{"compound": "Mn₂CuZn₆", "space_group": "#191", "method": "r²SCAN", "abs(CQ) for Cu [MHz]": 7.92, "maximum copper nuclear quadrupole resonance (NQR) frequency [MHz]": 3.96, "Vzz(Zn) [×10²¹ V/m²]": 4.27, "EFG asymmetry (Zn)": 0.75, "abs(CQ) for Zn [MHz]": 12.6, "maximum zinc nuclear quadrupole resonance (NQR) frequency [MHz]": 3.47}
{"compound": "LaRu₂Al₃", "space_group": "#63", "method": "r²SCAN", "abs(CQ) for Ru [MHz]": 148, "maximum ruthenium nuclear quadrupole resonance (NQR) frequency [MHz]": 44.3}